First-principles data

formula  case  theory  remark  segregation energy relative to a substitutional site in bulk Ru (negative = favorable segregation) [eV]
P impurity at the (10-12) symmetric tilt boundary with [1-210] tilt axis in hexagonal close-packed Ru  X_Ru substitutional at the GB, distance to GB plane 2.9 Å, one X atom per 0.69 nm²  r²SCAN  this method missed its lab check  -0.54